According to r²SCAN+rVV10, OsBrCl4 [P-1] has a mean atoms-in-molecules (AIM) basin volume for Os of 13.5 Å3, a mean atoms-in-molecules (AIM) basin volume for Br of 30.5 Å3 and a mean atoms-in-molecules (AIM) basin volume for Cl of 26.7 Å3.

According to DFT-r2SCAN, Sr2Ag3Al5 [Ibam] has a number of 4d electrons per silver atom in filled states of 9.8, a normalized first moment of the occupied Ag 4d projected density of states about EF of -5.47 eV, a number of 3p electrons per aluminum atom in filled states of 2.5 and a normalized first moment of the occupied Al 3p projected density of states about EF of -2.54 eV.

According to r²SCAN+rVV10 shifted to the HSE06 gap, CsBiMnSe₃ [Cmcm] has a refractive index along the a axis at 589 nm of 3.26, a real part of the refractive index for E ∥ b at 589 nm of 2.85 and a refractive index n in the crystallographic c direction at λ = 589 nm of 2.97.

At the DFT-HSE06 level, ordered BaSe₀.₅S₀.₅ [R3m] shows a theoretical energy band gap of 2.99 eV.